[one-shot HSE06 on r²SCAN+rVV10 orbitals and geometries] freestanding (010)-oriented Hf₀.₅Zr₀.₅O₂ thin film 6 cation layers thick, cut from the ferroelectric orthorhombic Pca2_1 phase, alternating hafnium and zirconium planes, polar along c, oxygen atoms added in peroxide form, 2 for every 27 Å² of each face (remark: not checked against measurements): surface energy (mean of both faces, relative to the crystal and free O2 at 0 K) = 2.15 J/m², energy relative to the bulk monoclinic (P21/c) phase and free O2 at 0 K = 660.5 meV per cation, energy of the crystal that it was cut from relative to the bulk monoclinic (P21/c) phase = 66.1 meV per cation, energy change from the bare film (per O added as a peroxide, taking up O2, negative if favorable) = 0.264 eV, change in ionisation energy from the bare film (from the bulk band edge, mean of both faces) = 1.68 eV
[GGA-PBEsol] polar orthorhombic (Pca2_1) Hf₀.₅Zr₀.₅O₂, La on 12.5% of cation sites, Ce on 6.25% of cation sites, compensating O vacancies on 3.12% of O sites, σ = 0, Hf₁₃Zr₁₃La₄Ce₂O₆₂ SQS (one configuration), monodomain, direction 1 = longest axis, direction 3 = +P defined from the fluorite structure (remark: not checked against measurements; the polar phase is strongly distorted): piezoelectric constant d33 = -1.1 pm/V, piezoelectric constant d31 = -0.3 pm/V, piezoelectric constant d32 = -1.5 pm/V, piezoelectric constant d15 = 2.5 pm/V, piezoelectric constant d24 = 7.1 pm/V, piezoelectric constant d33,f of a clamped film (along c) = -1.80 pm/V
[RPBE on rescaled rev-vdW-DF2 geometries] outward diffusion of H at the Ir(100) surface, 1.7 H atoms/nm², from its most stable site 2.15 to 4.3 Å deep to that up to 2.15 Å deep (remark: the real surface reconstructs, unlike this one): overall barrier (without zero-point energy) = 0.41 eV
[B3LYP-D4/C-PCM] first transition state in the aqueous cleavage of the Si-O bond of SiF3-OSiH3 (a cluster model of SiO2) by two HF, 3 further explicit waters, etchant at 1 mol/L, its parts already together, associative path; at this point: Si-F forms and H transfer: Si-O distance (bond to the leaving group) = 1.582 Å, magnitude of the imaginary frequency = 38 cm-1, Si-F distance (forming bond) = 2.667 Å, angle between the forming bond and the bond to the leaving group = 77 degrees
[transition-state theory on r²SCAN+rVV10] clean (110) surface of tungsten, reaction HfCp(NMe2)3 → Hf(C5H5)(NMe2)2* + NMe2* (HfCp(NMe2)3 = (cyclopentadienyl)tris(dimethylamido)hafnium) at a full inhibitor layer of iodoethane (bound by EtI → C2H4* + I* + ½ H2; 2.7 per nm²), 1.48 nm² supercell, gas pressure 10 Pa (remark: not checked against measurements; the inhibitors move aside, over an unknown barrier; with estimated vibrations): log10 of the prefactor of the reaction from the adsorbed state in s⁻¹ (250 °C) = 8.2, log10 of the rate constant of the reaction from the adsorbed state in s⁻¹ (250 °C) = -12.3
[harmonic transition-state theory on RPBE//rev-vdW-DF2] scission of chemisorbed SiClCH₃ into adsorbed CH₃ and adsorbed SiCl on CsCl-type RuSi(110) with Ru/Si termination: log10 of the forward rate constant in s⁻¹ (200 °C) = 0.2, log10 of the forward rate constant in s⁻¹ (300 °C) = 2.3, log10 of the forward rate constant in s⁻¹ (400 °C) = 3.9, log10 of the backward rate constant in s⁻¹ (300 °C, per site at unit coverages) = 8.6
[optB88-vdW//rev-vdW-DF2] SiH4 adsorbed on Si-terminated TaSi2(10-12) (remark: the same calculation in rev-vdW-DF2 missed its lab check; some starts fell apart, so it may be short-lived): adsorption energy (negative if bound) = -0.65 eV
[r²SCAN ΔSCF] beta-Si₃N₄, (P(Si) + V(N)) complex, charge +2, on the N site with 3 Si at 1.73 to 1.74 Å, atom: Si with 3 N at 1.70 to 1.73 Å, 1.8 Å from the defect (remark: such values missed their lab check; the frozen core may make Si's shifts 10 to 20% too large): initial-state part of the Si 2p shift (relative to the perfect crystal) = 1.56 eV
[harmonic transition-state theory on optB88-vdW//rev-vdW-DF2] N–Si bond cleavage in adsorbed SiN on Ru(0001), leaving N* and Si* (remark: the same calculation in rev-vdW-DF2 missed its lab check on barriers): log10 of the forward rate constant in s⁻¹ (200 °C) = 8.9, log10 of the forward rate constant in s⁻¹ (300 °C) = 9.6, log10 of the forward rate constant in s⁻¹ (400 °C) = 10.0, log10 of the backward rate constant in s⁻¹ (300 °C, per site at unit coverages) = 5.4
[ωB97M-V//ωB97X-D3(BJ)] gaseous ZnCl2(py), name: dichloro(pyridine)zinc: C 2p share of the extra electron's orbital in the relaxed anion = 71 %, N 2p share of the extra electron's orbital in the relaxed anion = 24 %, share of the extra electron's orbital in the relaxed anion that lies outside the free atoms' occupied shells = 5 %, root-mean-square radius of the extra electron's orbital in the relaxed anion = 2.0 Å
[PBEsol ΔSCF on r²SCAN+rVV10 geometries] Si(100)-(2×1):Cl with Cl–Si–Si–Cl dimers, O atom (bonded to 2 Si of the surface) of reacted H2O2 (split into H2O (with no bond to the surface) and O (on Si)), coverage 0.85 × 10¹⁴ cm⁻² (remark: not checked against measurements; other products may be lower): core-level O 1s binding-energy shift (relative to O bonded to H and O in gaseous H2O2) = -3.99 eV
[HSE06 ΔSCF on r²SCAN+rVV10 geometries] gaseous imidazole, C atom (bonded to H, C and N; the lower in binding energy of 2 such), one molecule in free space: core-level C 1s binding energy (from the vacuum level, calibrated to one measured line) = 290.89 eV, core-level C 1s binding-energy shift (relative to C bonded to 4 H in gaseous CH4) = 0.05 eV